Computed values

optB88-vdW//rev-vdW-DF2 run on CCCHCHCO* dissociation into CHCHCC* and CO* on Ir(100) (remark: the same calculation in rev-vdW-DF2 missed its lab check) finished: transition-state energy relative to the adsorbed reactant = 0.39 eV
RPBE//rev-vdW-DF2 run on the reaction Rh(C2H4)2(acac)* → Rh(C2H4)2* + acac* on Rh(211) precovered with 7.9 NH per nm², 1.78 nm² cell, acac: acetylacetonate (remark: the reactant is unbound in this method, so this means little) finished: transition-state energy relative to the adsorbed reactant = 2.01 eV
RPBE//rev-vdW-DF2 run on Mo((CH3)3CN)2Cl2(ads) → Mo(CH3C(CH2)(CH3)N)((CH3)3CN)Cl2(ads) + H(ads) on the Mo(110) surface precovered with 14.3 Zn atoms per nm², surface cell area 1.75 nm² (remark: an adsorbed state may be short-lived; the reactant is unbound in this method, so this means little) finished: transition-state energy relative to the adsorbed reactant = 1.95 eV
r2SCAN+rVV10//rev-vdW-DF2 run on the reaction H2* → 2 H* on Ru(10-15) precovered with 14.8 H per nm², 1.35 nm² cell (remark: the same calculation in rev-vdW-DF2 missed its lab check on clean surfaces' barriers; an adsorbed state may be short-lived; it may split as it lands; the layer has a lower arrangement that the search missed) finished: transition-state energy relative to the adsorbed reactant = 0.07 eV